Computed values

compound & space group & method & result \\
\hline
CaPtGa$_{2}$ & Cmcm & DFT-PBEsol & coherence length without defects 1282 nm; product of λ and the phonons' mean square energy 100 meV²; London penetration depth without defects 45 nm; logarithmic mean energy of the phonons that couple 11.6 meV \\
NiAs-type NbS & P63/mmc & DFT-PBEsol & coherence length without defects 22 nm; product of λ and the phonons' mean square energy 682 meV²; spread of the superconducting gap over the Fermi surface 58 %; London penetration depth without defects 45 nm; logarithmic mean energy of the phonons that couple 19.1 meV \\